Computed values

crystal & symmetry & case & method & remark & result \\
\hline
4H-SiC & - & Be$_{\mathrm{C}}$ defect, 4H polytype, charge +3, spin 1/2, on the quasi-cubic site of C, about C1 symmetry, nucleus: Be with 3 C at 1.83 to 1.84 Å and 6 Si at 2.24 to 2.37 Å, part of the defect, 3.9 Å from the atom with the most spin & HSE06 & - & A$_{iso}$(⁹Be) -12.6 MHz; axial component b of the beryllium-9 hyperfine tensor (A∥ = A$_{iso}$ + 2b) -1.73 MHz; ⁹Be quadrupole coupling constant -0.25 MHz; atomic spin population (Voronoi partitioning) 0.101 electrons; s contribution to the site's PAW-sphere spin magnetisation 0.009 electrons; l = 1 component of the spin population in the atom's PAW sphere 0.034 electrons \\
clean ZrN(100) surface & - & ordered monolayer of the carboxylic acid C19H38O2 (R-COOH → RCOO* + ½ H2, R = octadecyl), 4.77 molecules per nm², 1 per cell & optB88-vdW on rev-vdW-DF2 geometries & not checked against measurements; noisy by about 0.05 eV & bare-surface work function Φ$_0$ 2.71 eV \\
P42/nmc-phase ZrO$_2$ whose cation sites are 3.12% Y and whose anion sites are 1.56% H & - & stress-free, one quasi-random Zr31YO63H cell & r²SCAN+rVV10 & - & effective coordination number of H 3.0; average bond length of H 2.182 Å \\
SiClN(CH$_3$)$_2$(ads) on the mixed Sc–Si termination of ScSi(010) (unit cell edges c < a < b) & - & - & rev-vdW-DF2 & some starts fell apart, so it may be short-lived & smallest bond length between C of the adsorbate and Sc of the surface 2.69 Å; smallest bond length between N of the adsorbate and Sc of the surface 2.35 Å; shortest bond between an Si atom of the adsorbate and an Si atom of the surface 2.52 Å; smallest bond length between Si of the adsorbate and Sc of the surface 2.77 Å; r$_{max}$(C–N), adsorbate-internal bonds 1.48 Å; d_N–Si of the adsorbed species 1.91 Å \\
reaction Rh(CH2CHCHCH2)(Cp)* → Rh(CH2CHCHCH2)* + (Cp)* on Rh(211) precovered with 7.9 NH per nm² & - & 1.78 nm² cell & rev-vdW-DF2 & this method missed its lab check on clean surfaces' barriers & E$_a$ from the adsorbed reactant 0.48 eV; E$_{TS}$ relative to the gas-phase reactant -0.48 eV \\
Mo & Im-3m & Al-B pair (Al on Mo's site and interstitial B), 108-site supercell & PBEsol on rescaled r²SCAN geometries & not checked against measurements; too high if a lone guest has a lower form; the interaction reaches far, so further shells and periodic images may matter; only an order of magnitude, with no vibrational entropy & log10 of the equilibrium association constant K = [XY]/([X][Y]) in dilute solution at 100 °C (pair and free-solute concentrations per host atom) 5.1; log10 of the equilibrium association constant K = [XY]/([X][Y]) in dilute solution at 400 °C (pair and free-solute concentrations per host atom) 3.1 \\
substitutional nitrogen (N_O) near the interface in an amorphous SiO$_2$-on-InGaZnO$_4$ stack, both layers amorphous & - & 0.3 Å into the amorphous SiO2 from interface 1, at a site bonded to 1 In + 1 Si + 1 Zn & r²SCAN & one site in one model; a metastable level in HSE06; a nearby site is lower; a lower state of another sort isn't counted; includes a wider rearrangement of the stack; not converged with the cell's size; an unsure charge correction; its depth differs with its charge; the same calculation in HSE06 missed its lab check & Fermi level above the amorphous InGaZnO$_4$ VBM at which charge states +5 and +4 have equal formation energy 1.34 eV; Fermi level above the amorphous InGaZnO$_4$ VBM at which charge states +4 and +3 have equal formation energy 0.35 eV \\
galena (PbS) & Fm$\bar{3}$m, no. 225 & Ga$_{\mathrm{Pb}}$ defect, with the pure elements as reservoirs & r²SCAN+rVV10 with HSE06 band edges & not checked against measurements & defect formation energy E^f for a mid-gap Fermi level 0.49 eV; preferred defect charge q with the electron chemical potential at mid-gap 1 e \\
Ru(C6H6)(tmm) adsorbed on Ru(0001) precovered with 10.1 H per nm² & - & 1.59 nm² cell, tmm: trimethylenemethane & rev-vdW-DF2 & this method missed its lab check on clean surfaces; the search may have missed a lower arrangement of the layer & E$_{ads}$ (negative if bound) -1.49 eV; coverage-induced change in adsorption energy from the clean surface (positive if weaker) 0.25 eV \\
gas-phase ligand-exchange reaction NbHF$_4$ + AlH$_3$ → NbH$_2$F$_3$ + AlH$_2$F & - & - & collision-limit rate theory on ωB97M-V//ωB97X-D3(BJ) & not checked against measurements; no saddle was found, and the real rate may be far lower; the pair may be trapped as a complex & common logarithm of an upper bound on the second-order rate coefficient in cm³ molecule⁻¹ s⁻¹ at 100 °C in the infinite-pressure limit -9.4; common logarithm of an upper bound on the second-order rate coefficient in cm³ molecule⁻¹ s⁻¹ at 200 °C in the infinite-pressure limit -9.3; common logarithm of an upper bound on the second-order rate coefficient in cm³ molecule⁻¹ s⁻¹ at 300 °C in the infinite-pressure limit -9.3; common logarithm of an upper bound on the second-order rate coefficient in cm³ molecule⁻¹ s⁻¹ at 400 °C in the infinite-pressure limit -9.2 \\
lone Co adatom on 3% biaxially compressed Cu(100) & - & - & transition-state theory on PBEsol with r²SCAN+rVV10's prefactor & not checked against measurements; the prefactor is assumed, and may be tenfold off & atomic exchange rate per path, adatom with surface atom, at 25 °C 1.9e-07 s⁻¹; atomic exchange rate per path, adatom with surface atom, at 100 °C 0.0014 s⁻¹; atomic exchange rate per path, adatom with surface atom, at 250 °C 37 s⁻¹; atomic exchange rate per path, adatom with surface atom, at 400 °C 10000 s⁻¹ \\
Ti2CN & I41/amd, no. 141 & Mn incorporated on the C sublattice, chemically ordered alloy & RPBE on r²SCAN geometries & not checked against measurements & solution energy of Mn relative to bulk Mn and diamond 5.52 eV \\